crystal; space group; case; functional; remark; result
GaAl2F9; No. 123; -1.5% uniaxial strain along [110]; SevenNet-l3i5 (machine-learned potential); -; "strain energy per atom 1.301 meV atom⁻¹; σ (uniaxial, tension positive) -2.191 GPa"
ordered Sn0.25Ge0.75Se; No. 12; +1% biaxial strain in the (001) plane, other dimensions held; DFT-r2SCAN; -; "strain energy per atom 1.693 meV atom⁻¹; average in-plane normal stress (+ tensile, − compressive) 1.254 GPa"
Sr2TiSnO6; P4mm; +0.75% biaxial strain in the (001) plane; DFT (LDA); -; "strain energy per atom 1.455 meV atom⁻¹; average in-plane normal stress (+ tensile, − compressive) 2.764 GPa"
SnSi2Ge3; No. 119; -3% biaxial strain in the (001) plane; DFT-PBE; doubtful; strain energy per atom 17.40 meV atom⁻¹
Li6AsO5Cl; No. 216; +1.5% biaxial strain in the (001) plane; DFT-PBEsol; -; "strain energy per atom 1.224 meV atom⁻¹; average in-plane normal stress (+ tensile, − compressive) 1.411 GPa"
Ni2Pt2GeSi3; No. 6; +0.8% uniaxial strain along [010]; MACE-MPA-0 (machine-learned potential); -; "strain energy per atom 0.246 meV atom⁻¹; σ (uniaxial, tension positive) 0.698 GPa"
In4S3Se3; R32; -3.6% biaxial strain in the (10-10) plane; DFT-r2SCAN; -; "strain energy per atom 19.38 meV atom⁻¹; average in-plane normal stress (+ tensile, − compressive) -3.480 GPa"
CdHgZnS3; No. 156; +2% biaxial strain in the (0001) plane, other dimensions held; Stillinger-Weber (force field); -; "strain energy per atom 10.11 meV atom⁻¹; average in-plane normal stress (+ tensile, − compressive) 3.382 GPa"
SnGeO4; I-4m2; -1.2% uniaxial strain along [001]; PBE+D3(BJ); -; "strain energy per atom 0.699 meV atom⁻¹; σ (uniaxial, tension positive) -1.540 GPa"
FeCoB2; No. 26; -2.4% biaxial strain in the (001) plane; PET-OMat-S (machine-learned potential); -; "strain energy per atom 13.64 meV atom⁻¹; average in-plane normal stress (+ tensile, − compressive) -11.80 GPa"
ordered Zr0.5Ti0.5S2; No. 164; -2.4% biaxial strain in the (0001) plane; PBE+D3(BJ); -; "strain energy per atom 13.14 meV atom⁻¹; average in-plane normal stress (+ tensile, − compressive) -4.260 GPa"
MgZn3S2Se2; No. 156; +3% uniaxial strain along [1-100]; SevenNet-0 (machine-learned potential); -; "strain energy per atom 4.000 meV atom⁻¹; σ (uniaxial, tension positive) 1.892 GPa"
Zn2GeSiN4; P21; -2% uniaxial strain along [100]; MACE-MPA-0 (machine-learned potential); -; "strain energy per atom 3.644 meV atom⁻¹; σ (uniaxial, tension positive) -5.164 GPa"
HfZrN2; P4/mmm; +2% biaxial strain in the (100) plane; PET-OMAD-S (machine-learned potential); -; "strain energy per atom 13.08 meV atom⁻¹; average in-plane normal stress (+ tensile, − compressive) 8.690 GPa"
wurtzite MgTe; P63mc; -0.5% biaxial strain in the (0001) plane; PET-OMat-S (machine-learned potential); -; "strain energy per atom 0.335 meV atom⁻¹; average in-plane normal stress (+ tensile, − compressive) -0.312 GPa"
Mg5ZnO6; C2/m; -2.4% uniaxial strain along [100]; CHGNet 0.3.0 (machine-learned potential); -; "strain energy per atom 3.145 meV atom⁻¹; σ (uniaxial, tension positive) -4.677 GPa"
In3GaSe4; P3m1; -1% uniaxial strain along [0001]; DFT (LDA); -; "strain energy per atom 0.337 meV atom⁻¹; σ (uniaxial, tension positive) -0.368 GPa"
tetragonal GeO2; -; +4.5% shear strain between [110] and [001]; rigid-ion Morse (force field); -; "strain energy per atom 10.08 meV atom⁻¹; tangential stress 7.651 GPa"
Ga2Al2AsSb3; No. 160; -1% biaxial strain in the (0001) plane; DFT-PBEsol; -; "strain energy per atom 2.180 meV atom⁻¹; average in-plane normal stress (+ tensile, − compressive) -1.229 GPa"
ordered Ge0.2Si0.8; No. 166; +5.4% shear strain between [11-20] and [1-100]; DFT-PBEsol; -; "strain energy per atom 11.84 meV atom⁻¹; tangential stress 3.324 GPa"
PbSrTi2O6; No. 225; +2% uniaxial strain along [001]; DFT-r2SCAN; -; "strain energy per atom 3.618 meV atom⁻¹; σ (uniaxial, tension positive) 4.904 GPa"
MoSSe; -; isolated sheet, +1.5% uniaxial strain in its plane, at right angles to a shortest lattice vector; MACE-MPA-0 (machine-learned potential); -; "strain energy per atom 2.694 meV atom⁻¹; 2D uniaxial stress σ (positive in tension) 1.835 N/m"
Au3Cu; No. 221; +0.5% biaxial strain in the (001) plane; PET-OMat-S (machine-learned potential); -; "strain energy per atom 0.147 meV atom⁻¹; average in-plane normal stress (+ tensile, − compressive) 0.302 GPa"
In2GaAlO6; R3; +0.75% shear strain between [1-100] and [0001]; DFT-PBE; -; "strain energy per atom 0.151 meV atom⁻¹; tangential stress 0.508 GPa"
Nb2TiVSi4; No. 25; +1.2% uniaxial strain along [100]; MACE-MPA-0 (machine-learned potential); doubtful: it relaxed to a cell whose proportions differ from the given one's by over 8%; "strain energy per atom 0.400 meV atom⁻¹; σ (uniaxial, tension positive) 0.755 GPa"
InGaAl4Sb6; No. 156; +1.6% biaxial strain in the (0001) plane, other dimensions held; DFT-PBE; -; "strain energy per atom 5.400 meV atom⁻¹; average in-plane normal stress (+ tensile, − compressive) 1.693 GPa"
zinc-blende CdTe; No. 216; +1.2% uniaxial strain along [001]; PBE+D3(BJ); -; "strain energy per atom 0.244 meV atom⁻¹; σ (uniaxial, tension positive) 0.201 GPa"
ordered Mg0.5Zn0.5Te; No. 115; +2.4% biaxial strain in the (110) plane; PET-OMAD-S (machine-learned potential); -; "strain energy per atom 4.918 meV atom⁻¹; average in-plane normal stress (+ tensile, − compressive) 1.036 GPa"
ordered Hf0.5Zr0.5O2; No. 115; +2.4% shear strain between [001] and [110]; DFT-PBEsol; -; "strain energy per atom 0.587 meV atom⁻¹; tangential stress 0.726 GPa"
Cd2HgF6; No. 71; +2% biaxial strain in the (100) plane; DFT (LDA); -; "strain energy per atom 3.930 meV atom⁻¹; average in-plane normal stress (+ tensile, − compressive) 2.470 GPa"
MoCrO6; Amm2; +1.2% biaxial strain in the (001) plane; PET-OMAD-S (machine-learned potential); -; "strain energy per atom 2.166 meV atom⁻¹; average in-plane normal stress (+ tensile, − compressive) 2.150 GPa"
VFeP2S6; No. 5; +2% biaxial strain in the (001) plane; DFT-HSE06; doubtful: it includes the strain energy of another functional's geometry; strain energy per atom 7.188 meV atom⁻¹